HSE06 predicts that tetragonal Nd4Na5Ge4O16F [I-4] (remark: 4f levels left out) has a theoretical smallest valence-to-conduction band separation at the same k-point of 5.62 eV.
r2SCAN predicts that monoclinic PbGe5O12 [P2] has a rigidity modulus of 120 GPa and an E-modulus of 306 GPa.
G0W0@r2SCAN gives orthorhombic BeYSi2 [Cmcm] (start: r²SCAN) a τe at 2 eV (G₀W₀) of 10.3 fs, a G0W0 electron inelastic mean free path at 2 eV of 6.9 nm, a G0W0 hole lifetime at 2 eV of 12.9 fs, a G0W0 hole inelastic mean free path at 2 eV of 8.0 nm and a G0W0 electron inelastic mean free path at 5 eV of 1.2 nm.
time-dependent r2SCAN gives pyrite FeS2 an energy of the dominant peak in the electron energy-loss spectrum from time-dependent DFT of 25.4 eV.
r2SCAN predicts that orthorhombic Ga3SrBa [Cmcm] has a B0 of 29 GPa.
r2SCAN predicts that Cr2O4F [C2/c] has a B0 of 50 GPa.
r2SCAN predicts that hexagonal Nb3TaS8 [P-6m2] has a plasma frequency anisotropy ωp,mid/ωp,max along the principal axes of 1, a flat-surface solar absorptance of 70 %, a plasmonic FOM (−Re ε/Im ε) at 1064 nm of 0.00, a R(1064 nm) of 22 % and a polarised reflectance contrast ΔR at 1064 nm of 11 points.
vdW-DF-cx gives Ti4NbTe4 [I4/m] a mean atomic volume of 21.0 Å³/atom.
r2SCAN gives monoclinic Al3GaN4 [Cm] a mean atomic volume of 10.7 Å³/atom.
r2SCAN+rVV10 gives the (011) surface plane of orthorhombic InCs3SbAs [Ima2] a γ_surf of 0.27 J m⁻².
HSE06 gives trigonal PdBi3Ge2Sb3O18 [P312] a theoretical band gap of 2.49 eV.
HSE06 gives Ca2MgAs2 [Cmc21] a ΔEf of -1.18 eV/atom.